Calculated properties

indium zinc oxide (amorphous, 1 In per 1 Zn), Zn atom (bonded to 4 O; 2.71 Å from the defect) at an O vacancy holding one H (charge +1; as H on metal; the missing O was bonded to 1 In and 3 Zn; nearest metals Zn at 1.9 Å, Zn at 2.0 Å, Zn at 2.1 Å, Zn at 2.7 Å and In at 3.0 Å) / HSE06 on r2SCAN geometries (remark: such values missed their lab check; a learned potential made the glass; includes a lasting rearrangement of the glass; the sign means little, as η is near 1) / quadrupole coupling C_Q of ⁶⁷Zn -20.4 MHz
a-InGaZnO$_{4}$ (low density, 4.75 g/cc), Zn atom (bonded to 4 O; 3.82 Å from the defect) at interstitial H (charge -1; as H on metal; nearest metals In at 1.8 Å, Ga at 3.0 Å, Ga at 3.0 Å, In at 3.0 Å and Zn at 3.1 Å) / LAK on r2SCAN geometries (remark: such values missed their lab check; a learned potential made the glass; usually not the lowest form at this charge; the sign means little, as η is near 1) / quadrupole coupling C_Q of ⁶⁷Zn 25.2 MHz
amorphous In-Ga-Zn oxide (In:Ga:Zn = 10:1:1), Zn atom (bonded to 4 O; 3.20 Å from the defect) at an O vacancy holding one H (charge +1; as H on metal; the missing O was bonded to 3 In; nearest metals In at 2.1 Å, In at 2.3 Å, In at 2.4 Å, In at 2.9 Å and Zn at 3.2 Å) / HSE06 on r2SCAN geometries (remark: such values missed their lab check; a learned potential made the glass) / quadrupole coupling C_Q of ⁶⁷Zn 28.1 MHz
non-crystalline In–Ga–Zn oxide with [In]:[Ga]:[Zn] = 5:1:3, Zn atom (bonded to 3 O and 1 H; to 4 O without the defect; 1.80 Å from the defect) at an O vacancy holding one H (charge +1; as H on metal; the missing O was bonded to 1 Ga and 2 Zn; nearest metals Ga at 1.8 Å, Zn at 2.0 Å, Zn at 2.3 Å, Zn at 2.9 Å and Zn at 3.2 Å) / r2SCAN meta-GGA (remark: such values missed their lab check; a learned potential made the glass) / quadrupole coupling C_Q of ⁶⁷Zn 21.8 MHz / field-gradient asymmetry η 0.13
non-crystalline In–Ga–Zn oxide with [In]:[Ga]:[Zn] = 1:3:6, Zn atom (bonded to 4 O; 3.71 Å from the defect) at an O vacancy (charge +2; the missing O was bonded to 2 Ga and 2 Zn; nearest metals Zn at 2.4 Å, Ga at 2.4 Å, Zn at 2.5 Å, Ga at 3.0 Å and Zn at 3.1 Å) / HSE06 on r2SCAN geometries (remark: such values missed their lab check; a learned potential made the glass) / quadrupole coupling C_Q of ⁶⁷Zn -12.7 MHz
indium zinc oxide (amorphous, 1 In per 5 Zn), Zn atom (bonded to 4 O; 3.01 Å from the defect) at interstitial H (charge -1; as a hydroxyl; nearest metals Zn at 2.4 Å, Zn at 2.4 Å, Zn at 2.6 Å, Zn at 2.8 Å and Zn at 2.9 Å) / r2SCAN meta-GGA (remark: such values missed their lab check; a learned potential made the glass; it may ionize in a larger cell; metals trap two of the electrons, and in HSE06 such forms are almost never as stable as charge +1; includes a lasting rearrangement of the glass) / quadrupole coupling C_Q of ⁶⁷Zn 8.7 MHz / field-gradient asymmetry η 0.60
indium zinc oxide (amorphous, 1 In per 3 Zn), Zn atom (bonded to 4 O; 2.58 Å from the defect) at interstitial H (charge -1; as H on metal; nearest metals Zn at 1.6 Å, Zn at 1.7 Å, Zn at 2.6 Å, Zn at 2.6 Å and Zn at 2.8 Å) / HSE06 on r2SCAN geometries (remark: such values missed their lab check; a learned potential made the glass; usually not the lowest form at this charge; includes a lasting rearrangement of the glass) / quadrupole coupling C_Q of ⁶⁷Zn -22.6 MHz
indium zinc oxide (amorphous, 1 In per 2 Zn), Zn atom (bonded to 4 O and 1 H; to 4 O without the defect; 1.74 Å from the defect) at an O vacancy holding two H (charge 0; as two H on metals; the missing O was bonded to 4 In; nearest metals In at 2.3 Å, In at 2.6 Å, In at 2.6 Å, In at 2.8 Å and Zn at 3.0 Å) / LAK on r2SCAN geometries (remark: such values missed their lab check; a learned potential made the glass) / quadrupole coupling C_Q of ⁶⁷Zn -13.8 MHz
non-crystalline In–Ga–Zn oxide with [In]:[Ga]:[Zn] = 1:1:4, Zn atom (bonded to 4 O; 3.64 Å from the defect) at an O vacancy holding one H (charge -1; as H on metal; the missing O was bonded to 1 Ga and 2 Zn; nearest metals Zn at 1.6 Å, Zn at 1.7 Å, Zn at 2.1 Å, Zn at 2.2 Å and Zn at 3.3 Å) / LAK on r2SCAN geometries (remark: such values missed their lab check; a learned potential made the glass; it may ionize in a larger cell; metals trap two of the electrons, and in HSE06 such forms are almost never as stable as charge +1; includes a lasting rearrangement of the glass) / quadrupole coupling C_Q of ⁶⁷Zn 20.1 MHz
non-crystalline In–Ga–Zn oxide with [In]:[Ga]:[Zn] = 4:1:1, Zn atom (bonded to 5 O; 3.61 Å from the defect) at an O vacancy holding two H (charge 0; as two H on metals; the missing O was bonded to 2 In, 1 Ga and 1 Zn; nearest metals Ga at 2.0 Å, In at 2.4 Å, Zn at 2.4 Å, In at 2.5 Å and In at 3.2 Å) / LAK on r2SCAN geometries (remark: such values missed their lab check; a learned potential made the glass) / quadrupole coupling C_Q of ⁶⁷Zn 32.4 MHz
gallium zinc oxide (amorphous, 1 Ga per 2 Zn), Zn atom (bonded to 4 O at 1.98 to 2.01 Å), pristine structure from quench run 2 / r2SCAN meta-GGA (remark: such values missed their lab check; a learned potential made the glass) / quadrupole coupling C_Q of ⁶⁷Zn -15.3 MHz / field-gradient asymmetry η 0.41
gallium zinc oxide (amorphous, 1 Ga per 5 Zn), Zn atom (bonded to 4 O; 3.94 Å from the defect) at an O vacancy holding one H (charge -1; as H on metal; the missing O was bonded to 4 Zn; nearest metals Zn at 1.7 Å, Zn at 2.1 Å, Zn at 2.2 Å, Zn at 2.7 Å and Ga at 3.1 Å) / r2SCAN meta-GGA (remark: such values missed their lab check; a learned potential made the glass; it may ionize in a larger cell; metals trap two of the electrons, and in HSE06 such forms are almost never as stable as charge +1) / quadrupole coupling C_Q of ⁶⁷Zn -29.3 MHz / field-gradient asymmetry η 0.89
non-crystalline In–Ga–Zn oxide with [In]:[Ga]:[Zn] = 2:1:1, Zn atom (neighbours O at 1.83, 1.87, 1.96 and 2.31 Å; nearest metal Zn at 2.80 Å; 2.4 Å from the defect) at interstitial H (charge +1; as a hydroxyl; nearest metals Zn at 2.4 Å, Ga at 2.5 Å, In at 2.7 Å, Zn at 2.8 Å and Ga at 3.1 Å) / r2SCAN meta-GGA (remark: such values missed their lab check; a learned potential made the glass; the sign means little, as η is near 1) / quadrupole coupling C_Q of ⁶⁷Zn 43.2 MHz / field-gradient asymmetry η 0.88
amorphous In-Ga-Zn oxide (In:Ga:Zn = 1:3:2), Zn atom (bonded to 4 O; 3.64 Å from the defect) at an O vacancy holding one H (charge -1; as H on metal; the missing O was bonded to 1 In, 1 Ga and 2 Zn; nearest metals Ga at 1.5 Å, Zn at 1.9 Å, Zn at 2.6 Å, In at 2.7 Å and Ga at 3.6 Å) / r2SCAN meta-GGA (remark: such values missed their lab check; a learned potential made the glass; it may ionize in a larger cell; metals trap two of the electrons, and in HSE06 such forms are almost never as stable as charge +1) / quadrupole coupling C_Q of ⁶⁷Zn 40.2 MHz / field-gradient asymmetry η 0.67
non-crystalline In–Ga–Zn oxide with [In]:[Ga]:[Zn] = 5:1:6, Zn atom (bonded to 4 O at 1.94 to 2.12 Å), pristine structure from quench run 4 / HSE06 on r2SCAN geometries (remark: such values missed their lab check; a learned potential made the glass) / quadrupole coupling C_Q of ⁶⁷Zn 26.0 MHz
non-crystalline In–Ga–Zn oxide with [In]:[Ga]:[Zn] = 1:1:2, Zn atom (bonded to 4 O; 3.64 Å from the defect) at an O vacancy holding two H (charge 0; as two H on metals; the missing O was bonded to 1 In, 1 Ga and 2 Zn; nearest metals In at 1.9 Å, Zn at 2.4 Å, Zn at 2.4 Å, Ga at 2.7 Å and Zn at 3.4 Å) / r2SCAN meta-GGA (remark: such values missed their lab check; a learned potential made the glass; includes a lasting rearrangement of the glass) / quadrupole coupling C_Q of ⁶⁷Zn 27.0 MHz / field-gradient asymmetry η 0.28
non-crystalline In–Ga–Zn oxide with [In]:[Ga]:[Zn] = 2:1:3, Zn atom (bonded to 4 O; 2.59 Å from the defect) at interstitial H (charge -1; as a hydroxyl; nearest metals Ga at 2.4 Å, Zn at 2.5 Å, Zn at 2.5 Å, In at 2.5 Å and Zn at 2.6 Å) / LAK on r2SCAN geometries (remark: such values missed their lab check; a learned potential made the glass; it may ionize in a larger cell; metals trap two of the electrons, and in HSE06 such forms are almost never as stable as charge +1; includes a lasting rearrangement of the glass) / quadrupole coupling C_Q of ⁶⁷Zn -25.9 MHz
gallium zinc oxide (amorphous, 5 Ga per 1 Zn), Zn atom (neighbours O at 1.86, 1.94 and 1.95 Å; nearest metal Ga at 3.13 Å; 2.93 Å from the defect) at interstitial H (charge +1; as a hydroxyl; nearest metals Ga at 2.5 Å, Ga at 2.5 Å, Zn at 2.6 Å, Zn at 2.9 Å and Ga at 3.1 Å) / HSE06 on r2SCAN geometries (remark: such values missed their lab check; a learned potential made the glass) / quadrupole coupling C_Q of ⁶⁷Zn 44.2 MHz / field-gradient asymmetry η 0.66